| compound | symmetry | method | remark | result |
|---|---|---|---|---|
| Ba2Sr2AsSbBr2 | #10 | GGA-PBEsol | doubtful | direction-averaged optical dielectric constant 6.685; directionally averaged long-wavelength refractive index 2.586 |
| BaCaY4O8 | #216 | r2SCAN+D3(BJ) | - | direction-averaged optical dielectric constant 3.573; directionally averaged long-wavelength refractive index 1.890; birefringence (ne − no) 0.000 |